First-principles data

With PBE, we obtain for the (111) face of antifluorite Ir$_{2}$P (slab thickness = 19.4 Å) a mean distance to the nearest neighbour of 2.406 Å, a distance between the film's outermost nuclei of 17.54 Å and a shortest distance between two atoms of 2.388 Å.